DFT results

transition-state theory on r²SCAN+rVV10 run on amorphous HfO2 with 6.7 OH/nm², reaction O-H* + ZrCl4 → O-ZrCl3* + HCl at a full inhibitor layer of (dimethylamino)trimethylsilane (bound by SiMe3(NMe2) + H* → SiC3H9* + C2H7N; 2.5 per nm²), 1.19 nm² surface unit cell, gas-phase pressure of 10 Pa (remark: not checked against measurements; one patch of a glass that a learned potential made; with estimated vibrations) finished: log10 of the net rate per site in s⁻¹, ignoring competing reactions (150 °C) = 1.8, log10 of the net rate per site in s⁻¹, ignoring competing reactions (250 °C) = 1.2, log10 of the net rate per site in s⁻¹, ignoring competing reactions (350 °C) = 0.7